KY₂MnO₅ (Immm, #71) / r2SCAN+U shifted to the HSE06 gap / long-wavelength refractive index 1.96 / high-frequency dielectric constant 3.83 / refractive index at 589 nm 2.01 / optical birefringence (λ → ∞) 0.065 / optical anisotropy Δn (589 nm) 0.074 / direct-transition absorption onset at α = 1 × 10⁴ cm⁻¹ 2.61 eV
K₈ThMo₆O₂₄ (P1̄, #2) / r2SCAN / per-atom electron population of the occupied Mo(4d) states 3.4 / Mo 4d-band center vs. VBM (occupied states) -3.23 eV / per-atom electron population of the occupied O(2p) states 4.8 / O 2p-band center vs. VBM (occupied states) -1.53 eV